First-principles data

Task: estimate the BEEF-vdW on rev-vdW-DF2 geometries result for an ordered monolayer of the phosphonic acid C11H25O3P (R-PO(OH)2 → RPO3H* + H*, R = undecyl, H* on a surface anion) on bare monoclinic HfO2(-111) substrate (4.58 molecules per nm², 2 per cell) (remark: this kind of calculation missed its lab check; such changes were mostly too negative; a proton has passed between the heads, so the equation gives their average form).
Answer: work function shift ΔΦ on coating (vacuum-level step, excluding band bending) -1.22 eV

Task: estimate the optB88-vdW on rev-vdW-DF2 geometries result for an ordered monolayer of the alcohol C18H38O (R-OH → RO* + H*, R = octadecyl, H* on a surface anion) on clean TiO2 anatase (101) (2.58 molecules per nm², 1 per cell) (remark: this kind of calculation missed its lab check; such changes were mostly too negative; protons moved, so the layer isn't quite the equation's product).
Answer: work function shift ΔΦ on coating (vacuum-level step, excluding band bending) -1.32 eV